DFT results

## amorphous HfO2 with 6.7 OH per nm², C atom (bonded to 2 H, O and C) of intact adsorbed BuOH, coverage 0.84 per nm²
PBEsol ΔSCF on r2SCAN+rVV10 geometries results
remark: not checked against measurements; one small patch, and a learned potential made the glass
core-level C 1s binding-energy shift (relative to C bonded to 2 H, O and C in gaseous BuOH): -0.83 eV

## the gas-phase dissociative ionization e⁻ + TiHF3 → TiF3 + H⁺ + 2 e⁻
B2GP-PLYP-D3(BJ)//ωB97X-D3(BJ) results
remark: not checked against measurements
thermochemical threshold at 0 K: 15.88 eV

## γ-InSe (space group R3m), Si on Se's site, on the 3a site with 3 In neighbours at a mean 2.65 Å
r2SCAN+rVV10 results
Bader charge of the Si atom in charge state -1: -0.26 e

## homogeneous gas reaction VOCl₃ + BH₃ → VH(BH₂O)Cl₃ (addition route)
r2SCAN-D4 on a saddle from the learned potential OrbMol-v2 results
remark: not checked against measurements; DFT didn't confirm this saddle
E_el(TS) − E_el(separated reactants) for singlet step 1 of 2: -37.0 kJ mol⁻¹

## 4H-SiC, Ge_{Si}–Hᵢ, 4H polytype, charge 0, spin 1/2, on the quasi-cubic site of Si, about Cs symmetry, nucleus: Si with 4 C at 1.89 to 1.91 Å and 1 H at 1.93 Å, 1.93 Å from the atom with the most spin
HSE results
remark: this charge is never the stable one
site spin magnetisation (Voronoi-cell integration): 0.015 electrons
integrated s spin density inside the atomic PAW sphere: 0.003 electrons
p contribution to the site's PAW-sphere spin magnetisation: -0.005 electrons
d-orbital spin population in the atom's PAW sphere: 0.013 electrons

## pre-reaction complex of the gas-phase reaction MoOCl₄ + SiH(OSiH₃)₃ → MoH(O)Cl₃ + SiCl(OSiH₃)₃, singlet; second reactant: a molecular model of a hydride; surface modeled: silica
ωB97X-D3(BJ) results
length of the Mo–Cl bond that is cleaved in the reaction: 2.29 Å
Mayer bond order (MBO) of the Mo–Cl bond cleaved during the reaction: 1.05
length of the Si–H bond that is cleaved in the reaction: 1.46 Å
Mayer bond order (MBO) of the Si–H bond cleaved during the reaction: 0.99
Mo-H bond distance (bond that forms during the reaction): 3.65 Å
Mayer bond order (MBO) of the Mo–H bond created during the reaction: 0.00

## Si(111), with one H on each top Si atom, O atom (in C2H5O2; bonded to H and C) of reacted acetic acid (turned into C2H5O2 (with H from the slab, on Si)), coverage 0.87 per nm²
PBEsol ΔSCF on r2SCAN+rVV10 geometries results
remark: not checked against measurements; other products may be lower
O 1s core-level shift (CLS) from the O with H and C as bonded neighbors in an isolated AcOH molecule: -2.43 eV

## gaseous ZnCpEt, name: (cyclopentadienyl)(ethyl)zinc
binary-encounter-Bethe (BEB) theory on Hartree-Fock orbitals with an ωB97M-V threshold results
remark: not checked against measurements
total electron-impact ionization cross section Q_ion(10 eV): 0.584 Å²
total electron-impact ionization cross section Q_ion(12 eV): 1.62 Å²
total electron-impact ionization cross section Q_ion(15 eV): 3.31 Å²
total electron-impact ionization cross section Q_ion(20 eV): 7.21 Å²
total electron-impact ionization cross section Q_ion(30 eV): 12.9 Å²
total electron-impact ionization cross section Q_ion(50 eV): 17.8 Å²

## GaEt3 adsorbed on amorphous SiO2 with 4.1 OH per nm², molecular adsorbate, areal density 0.69 nm⁻²
r2SCAN+rVV10 results
remark: one small patch, and a learned potential made the glass; the surface is metastable, as it has a lower form
q_ads (Bader, net): -0.01 e
vacuum level shift ΔE_vac due to adsorption: 0.38 eV

## low-density a-InGaZnO₄ model with ρ = 5.53 g·cm⁻³, O atom (bonded to 2 In and 2 Ga; 3.97 Å from the defect) at interstitial H (charge +1; as a hydroxyl; nearest metals Ga at 2.3 Å, In at 2.8 Å, In at 2.9 Å, In at 3.2 Å and In at 3.3 Å)
HSE06 on r2SCAN geometries results
remark: such values missed their lab check; a learned potential made the glass
¹⁷O QCC (C_Q): 3.99 MHz

## the reaction AlF2* → AlF* + F* on W(110)
rev-vdW-DF2 results
d(Al–F) at the transition state for the bond being cleaved: 3.13 Å
abs(ν_imag) at the TS, rigid slab: 10 cm-1
net charge on the adsorbate at the saddle point (Bader partitioning): -0.10 e
E_ZPE(TS) − E_ZPE(IS): -0.02 eV

## gaseous Se(SiMe3)Cl, name: chloro(trimethylsilyl)selenium
ωB97M-V//ωB97X-D3(BJ) results
selenium 4p content of the orbital vacated by vertical electron removal: 78 %
chlorine 3p content of the orbital vacated by vertical electron removal: 15 %
root-mean-square radius of the orbital emptied on vertical ionisation: 1.7 Å

## uncovered, distorted (100) face of TaN in its cubic phase, surface Ta atom (bonded to 5 N, and to F and C of the adsorbate; 0.1 Å below the adsorbate-free surface's top heavy atom) beside reacted hexafluorobutadiene (split into C4F2 (on N and Ta) and 4 × F (on Ta)), adsorption density 0.65 nm⁻²
RPBE ΔSCF on r2SCAN+rVV10 geometries results
remark: its lab check passed, but had no case like this; the thin slab distorts; the surface is metastable, as it has a lower form; the slab is probably too thin, so it may be 0.4 eV off; other products may be lower
Ta 4f7/2 binding energy shift relative to the substrate peak: 0.88 eV

## CaF2 (space group Fm-3m), interstitial Mg
DD-RSH-CAM results
remark: the guest may have taken a host atom's site
r_min(Mg–F), charge state q = 0: 1.99 Å

## Ru (space group P6₃/mmc), F diffusing interstitially, along [001], where transport is fastest, 1 bar F₂ atmosphere, treated as an ideal dilute solution without compound formation
PBEsol + harmonic transition-state theory on rescaled r2SCAN geometries and vibrations results
remark: not checked against measurements; reaching this path from the most stable site may cost more
common logarithm of the permeability coefficient in atoms per metre per second at 100 °C: -37.9
common logarithm of the permeability coefficient in atoms per metre per second at 400 °C: -13.1
common logarithm of the permeability coefficient in atoms per metre per second at 800 °C: -1.6

## polar orthorhombic (Pca21) Hf0.5Zr0.5O2 with Gd on 6.25% of the cation sites and compensating vacancies on 1.56% of the O sites, (001) film at -2% biaxial strain, one quasi-random Hf15Zr15Gd2O63 cell, lowest unconstrained path found for polarization reversal in 32 formula units
LDA results
remark: not checked against measurements; the path passes a structure below both polar states
ferroelectric switching barrier: 30.6 meV per formula unit

## Zr₅Pd₉P₇ (space group Amm2), crystal structure from r2SCAN, cell edges a, c, b in order of increasing length
HSE06 + Boltzmann transport with a constant mean free path results
remark: the same calculation in r2SCAN missed its lab check
1/(e·abs(mean R_H)) at 295 K: 0.801 ×10²² cm⁻³
ratio of Hall mobility to mean free path (in nm) at 295 K: 1.47 cm² V⁻¹ s⁻¹

## AlH–N(CH₃)₂ bond cleavage in adsorbed AlH(N(CH₃)₂), leaving AlH* and N(CH₃)₂*, on the Al/Rh-terminated (110) surface of RhAl
harmonic transition-state theory on RPBE//rev-vdW-DF2 results
log₁₀ of the forward rate constant k_f (s⁻¹) at 200 °C: -3.9
log₁₀ of the forward rate constant k_f (s⁻¹) at 300 °C: -1.3
log₁₀ of the forward rate constant k_f (s⁻¹) at 400 °C: 0.6
common logarithm of the rate constant of the back reaction in s⁻¹ per site, at 300 °C and unit coverages: 10.7

## isolated neutral Be–Cs diatomic system, lowest electronic state found, interaction energy divided by the bare nuclear Coulomb repulsion
scalar-relativistic r2SCAN results
remark: not checked against measurements
screening function χ at an internuclear separation of 1.5 Å: 0.00492
screening function χ at an internuclear separation of 1.6 Å: 0.00377
screening function χ at an internuclear separation of 1.8 Å: 0.00234
screening function χ at an internuclear separation of 2 Å: 0.00162
screening function χ at an internuclear separation of 2.2 Å: 0.00114
screening function χ at an internuclear separation of 2.4 Å: 0.000654

## adsorbate-free TiN(100), ordered monolayer of the phosphonic acid C10H6F17O3P (R-PO(OH)2 → RPO3H* + ½ H2, R = 1H,1H,2H,2H-perfluorodecyl), Γ = 3.74 molecules nm⁻², 2/cell
r2SCAN+rVV10 on rev-vdW-DF2 geometries results
remark: this kind of calculation missed its lab check; such changes were mostly too negative
work function change upon coating: 1.81 eV

## surface reaction CH₃NHC_ads → CH₃NC_ads + H_ads on single-crystal Co(0001)
r2SCAN+rVV10//rev-vdW-DF2 results
remark: not checked against measurements
reaction energy relative to isolated adsorbed species, without coadsorbate interactions: -0.02 eV

## Cu2O(100) with 5.6 bridging OH per nm² (a model of copper's native oxide), reaction [C2H5O]* + Hf(NMe2)4 → NMe2* + [C2H5O]Hf(NMe2)3 (Hf(NMe2)4 = tetrakis(dimethylamido)hafnium) at a full inhibitor layer of ethanol (bound by EtOH + OH* → C2H5O* + H2O; 5.6 per nm²), less one molecule per cell,, 1.43 nm² cell, gas at 10 Pa
transition-state theory on r2SCAN+rVV10 results
remark: not checked against measurements; from a constrained structure, not a true saddle; in the adsorbed product the ligand only bridges to the surface; other bonds change too; with estimated vibrations
base-10 logarithm of the per-site net rate in s⁻¹ at 150 °C, assuming no competing reactions: -25.8
base-10 logarithm of the per-site net rate in s⁻¹ at 250 °C, assuming no competing reactions: -22.1
base-10 logarithm of the per-site net rate in s⁻¹ at 350 °C, assuming no competing reactions: -19.6

## bond scission in a free Si(NC₄H₈) molecule yielding Si and NC₄H₈, ligand: pyrrolidino
ωB97M-V//ωB97X-D3(BJ) results
remark: not checked against measurements
bond dissociation energy at 0 K: 3.88 eV

## SiF₃-N(SiH₃)₂ + H2O reaction in aqueous solution (H₂PO₄⁻-assisted Si–N cleavage, silicon nitride cluster model), 3 added explicit waters, c(etchant) = 1 mol/L, along the associative path
r2SCAN-D4/SMD//B3LYP-D4 results
remark: this method missed its lab check
relative free energy ΔG of the adduct INT3 at 25 °C with the separated reactants as reference: -14.0 kJ mol⁻¹
free energy of the H-transfer transition state TS4 relative to the isolated reactants at 25 °C: 11.0 kJ mol⁻¹
relative Gibbs energy of intermediate 4 (adduct, 25 °C, separated reactants taken as zero): 5.1 kJ mol⁻¹
free energy of the product complex with respect to the isolated reactants at 25 °C: -34.5 kJ mol⁻¹

## the gas-phase dissociative electron attachment e⁻ + Al(SiMe3)Cl → Al(SiMe3) + Cl⁻
r2SCAN-D4//ωB97X-D3(BJ) results
remark: not checked against measurements
thermochemical threshold at 0 K: 0.80 eV

## ZrCuSi₂ (space group P4/nmm), r2SCAN-relaxed structure
LAK results
resistivity–mean free path product for transport along a, constant-λ approximation: 13.2 ×10⁻¹⁶ Ω m²
(ρ₀λ)_c, constant mean free path: 22.6 ×10⁻¹⁶ Ω m²
ρλ product (constant mean free path, from the direction-averaged conductivity): 15.3 ×10⁻¹⁶ Ω m²

## H-passivated Si(001)-2×1, except at the reaction site, with a single Sb atom in the closest non-bonded top-layer site of the same type, reaction Cl* + H* → HCl(g) (recombinative desorption) at neighbouring atoms of two dimers in one row (Si-Cl and Si-H), no H bonded to Sb, surface unit cell of 2.36 nm²
transition-state theory on r2SCAN+rVV10 results
remark: this method missed its lab check on barriers; the products lie above the transition state
log₁₀ of the first-order rate constant for barrier crossing at 400 °C, in s⁻¹: -8.1
log₁₀ of the first-order rate constant for barrier crossing at 600 °C, in s⁻¹: -3.0
log₁₀ of the first-order rate constant for barrier crossing at 800 °C, in s⁻¹: 0.2
log₁₀ of the first-order rate constant for barrier crossing at 1000 °C, in s⁻¹: 2.4

## single C atom adsorbed on a suspended 2H-MoSe₂ monolayer
dielectric-dependent range-separated hybrid r2SCAN results
remark: a further charge may be stable
preferred charge state when the Fermi level lies at the middle of the band gap: 0.00 e
most positive stable charge state: 2 e
q_min (stable charge states): 0.00 e

## reaction Ni(iPr-dad)2* → Ni(iPr-dad)* + iPr-dad* on Ni-terminated δ-Ni2Si(100) (axes b < a < c), iPr-dad: 1,4-diisopropyl-1,4-diazabutadiene
harmonic transition-state theory on optB88-vdW//rev-vdW-DF2 results
remark: the same calculation in rev-vdW-DF2 missed its lab check on barriers
log₁₀ of the forward rate constant k_f (s⁻¹) at 200 °C: 2.0
log₁₀ of the forward rate constant k_f (s⁻¹) at 300 °C: 3.9
log₁₀ of the forward rate constant k_f (s⁻¹) at 400 °C: 5.2
common logarithm of the rate constant of the back reaction in s⁻¹ per site, at 300 °C and unit coverages: -13.7
log10 of the reactive uptake coefficient per gas-surface collision at T = 300 °C: 0.0

## Hf₀.₅Zr₀.₅O₂ + 6.25 at.% Ce (cation basis), orthorhombic Pbca, antipolar, epitaxial constraint: polar phase (001), biaxial strain 0%, orientation of lowest energy for this phase, 1 SQS, Hf₁₅Zr₁₅Ce₂O₆₄
r²SCAN results
remark: not checked against measurements
ΔE vs. polar Pca21 film: -7.1 meV per formula unit

## the reaction Ir(PF3)4* → Ir(PF3)3* + PF3* on Al/Ir-terminated IrAl(110)
rev-vdW-DF2 results
remark: this method missed its lab check; the saddle is mainly another motion than the bond's breaking
activation barrier relative to the adsorbed reactant: 0.08 eV

## aqueous complexation reaction [Ge(OH)₆]²⁻ + H₄SiO₄ = [Ge(H₂SiO₄)(OH)₄]²⁻ + 2 H₂O, ligand, in any protonation state: silicate
PBE0-D3(BJ)/SMD//B3LYP-D4 with 12 explicit outer waters results
remark: not checked against measurements, and ωB97M-V/SMD's mean absolute error on binding constants is 1.8 log units
log K at 25 °C: 3.2